We ran r2SCAN shifted to the HSE06 gap on zinc monoxide [P3m1] and found that its static refractive index n(0) is 1.95, its ion-clamped dielectric constant is 3.80, its index of refraction at 589 nm is 2.06, its Δn (long-wavelength limit) is 0.007, its birefringence at 589 nm is 0.002 and its direct absorption edge (α = 1 μm⁻¹) is 2.50 eV. When ZnO (hexagonal, P63mc) is measured, the size of the birefringence is 0.016 (at 589 nm). When ZnO (wurtzite, P63mc) is measured, the refractive index is 2.029 (one of two listed values) and the electronic permittivity is 3.7 (298 K). We ran r2SCAN shifted to the HSE06 gap on BaB2Se4 [I4/m] and found that its static refractive index n(0) is 2.35, its ion-clamped dielectric constant is 5.52, its index of refraction at 589 nm is 2.47, its Δn (long-wavelength limit) is 0.156, its birefringence at 589 nm is 0.183 and its Abbe value is 15. We ran r2SCAN+rVV10 shifted to the HSE06 gap on C14H20Cl4N2O4U [P-1] and found that its static refractive index n(0) is 1.69, its ion-clamped dielectric constant is 2.87, its index of refraction at 589 nm is 1.72, its Δn (long-wavelength limit) is 0.149, its birefringence at 589 nm is 0.165 and its Abbe value is 36. When Rb2HgTe2 [Ibam] is calculated with r2SCAN+rVV10 shifted to the HSE06 gap, the static refractive index n(0) is 2.33, the ion-clamped dielectric constant is 5.42, the index of refraction at 589 nm is 2.65, the Δn (long-wavelength limit) is 0.160, the birefringence at 589 nm is 0.186 and the direct absorption edge (α = 1 μm⁻¹) is 2.35 eV. We ran r2SCAN+rVV10 shifted to the HSE06 gap on Cs3Rb2NaBr6 [C2/m] and found that its static refractive index n(0) is 1.63, its ion-clamped dielectric constant is 2.66, its index of refraction at 589 nm is 1.66, its Δn (long-wavelength limit) is 0.004, its birefringence at 589 nm is 0.004 and its Abbe value is 37. When Cu2CdO4 [I41/amd] is calculated with r2SCAN shifted to the HSE06 gap, the static refractive index n(0) is 2.36, the ion-clamped dielectric constant is 5.55, the index of refraction at 589 nm is 2.56, the Δn (long-wavelength limit) is 0.654, the birefringence at 589 nm is 0.780 and the direct absorption edge (α = 1 μm⁻¹) is 2.76 eV. We ran r2SCAN+U shifted to the HSE06 gap on Na2Ti3Cl8 [C2/m] and found that its static refractive index n(0) is 1.74, its ion-clamped dielectric constant is 3.02, its index of refraction at 589 nm is 1.78, its Δn (long-wavelength limit) is 0.054, its birefringence at 589 nm is 0.083 and its Abbe value is 19. We ran r2SCAN+rVV10 shifted to the HSE06 gap on RbNaRhCl6 [P312] and found that its static refractive index n(0) is 1.97, its ion-clamped dielectric constant is 3.87, its index of refraction at 589 nm is 1.98, its Δn (long-wavelength limit) is 0.143, its birefringence at 589 nm is 0.338 and its direct absorption edge (α = 1 μm⁻¹) is 1.54 eV. When barium orthotellurate [R-3] is calculated with r2SCAN shifted to the HSE06 gap, the static refractive index n(0) is 1.88, the ion-clamped dielectric constant is 3.53, the index of refraction at 589 nm is 1.91, the Δn (long-wavelength limit) is 0.021, the birefringence at 589 nm is 0.023 and the Abbe value is 44. When C12H13BN8 [P21] is calculated with r2SCAN+rVV10 shifted to the HSE06 gap, the static refractive index n(0) is 1.73, the ion-clamped dielectric constant is 2.99, the index of refraction at 589 nm is 1.76, the Δn (long-wavelength limit) is 0.018, the birefringence at 589 nm is 0.019 and the Abbe value is 34. We ran r2SCAN+rVV10 shifted to the HSE06 gap on C7H2ClF3O2 [P21/c] and found that its static refractive index n(0) is 1.76, its ion-clamped dielectric constant is 3.09, its index of refraction at 589 nm is 1.81, its Δn (long-wavelength limit) is 0.491, its birefringence at 589 nm is 0.555 and its Abbe value is 20. We ran r2SCAN shifted to the HSE06 gap on La2(CN2)3 [C2/m] and found that its static refractive index n(0) is 2.06, its ion-clamped dielectric constant is 4.23, its index of refraction at 589 nm is 2.13, its Δn (long-wavelength limit) is 0.710, its birefringence at 589 nm is 0.796 and its Abbe value is 21. We ran r2SCAN+rVV10 shifted to the HSE06 gap on K5PPo [P4/mmm] and found that its static refractive index n(0) is 2.32, its ion-clamped dielectric constant is 5.37, its index of refraction at 589 nm is 2.60, its Δn (long-wavelength limit) is 0.031, its birefringence at 589 nm is 0.175 and its direct absorption edge (α = 1 μm⁻¹) is 0.93 eV. We ran r2SCAN+rVV10 shifted to the HSE06 gap on Ba3SrCa2Te6 [C2/m] and found that its static refractive index n(0) is 2.38, its ion-clamped dielectric constant is 5.65, its index of refraction at 589 nm is 2.58, its Δn (long-wavelength limit) is 0.013, its birefringence at 589 nm is 0.024 and its direct absorption edge (α = 1 μm⁻¹) is 2.87 eV. We ran r2SCAN shifted to the HSE06 gap on Li2NpF8 [I4/mmm] and found that its static refractive index n(0) is 1.69, its ion-clamped dielectric constant is 2.87, its index of refraction at 589 nm is 1.73, its Δn (long-wavelength limit) is 0.065, its birefringence at 589 nm is 0.075 and its Abbe value is 25. We ran r2SCAN+U shifted to the HSE06 gap on MnP4O12 [Pbcn] and found that its static refractive index n(0) is 1.75, its ion-clamped dielectric constant is 3.05, its index of refraction at 589 nm is 1.82, its Δn (long-wavelength limit) is 0.122, its birefringence at 589 nm is 0.160 and its Abbe value is 11.